Computed values

compound, system, method, remark, result
low-density a-InGaZnO4 (ρ = 5.53 g/cm³), "O atom (of a hydroxyl; neighbours Ga at 1.94 Å (which has 5 O), In at 2.22 Å (6 O), In at 2.53 Å (6 O); H at 0.999 Å; 1.0 Å from the defect) at interstitial H (charge -1; as a hydroxyl; nearest metals In at 2.5 Å, Ga at 2.6 Å, In at 2.8 Å, In at 2.8 Å and Zn at 2.9 Å)", LAK ΔSCF on r²SCAN geometries, "a learned potential made the glass; it may ionize in a larger cell; metals trap two of the electrons, and in HSE06 such forms are almost never as stable as charge +1; without the cell's charged background, about 0.2 eV higher per unit of positive charge", ΔEB(O 1s) with respect to the pristine-film O average 1.60 eV
α-cristobalite SiO2(101) surface with 4.9 single silanol groups per nm², "N atom (in C12H33N4Ti; bonded to H, 2 C and Ti) of reacted Ti(NEtMe)4 (turned into C12H33N4Ti (with H from the slab, on O)), surface coverage 0.61 nm⁻²", PBEsol ΔSCF on r²SCAN+rVV10 geometries, not checked against measurements; other products may be lower, core-level N 1s binding-energy shift (relative to N bonded to 2 C and Ti in gaseous Ti(NEtMe)4) 2.32 eV
amorphous HfO2 with 6.7 F per nm², "etch step *HfF4 + *O + HF(g) + HF(g) → *HfF4-F + *O-H + HF(g) (HF splitting its H-F bond over HfF4 and O, with a second HF as the proton's relay), at a site where one Hf atom starts bonded to O at 1.96, O at 2.03, O at 2.03, F at 2.16, F at 2.18, F at 2.25, F at 2.43 Å, 1.19 nm² cell", r²SCAN+rVV10, "one patch of a glass that a learned potential made; one site of one small amorphous model; the surface is metastable, as it has a lower form", zero-point energy correction to the co-adsorption energy of the reactant pair before reaction 0.13 eV
RuO(ads) on I-precovered Ru(0001) with an I areal density of 5.9 × 10^14 cm⁻², in-plane cell area 1.02 nm², RPBE//rev-vdW-DF2, the same calculation in rev-vdW-DF2 missed its lab check on clean surfaces, formation energy referenced to solid Ru and gas-phase H2O and H2 1.84 eV; weakening of adsorption relative to the clean surface (positive if weaker) 0.64 eV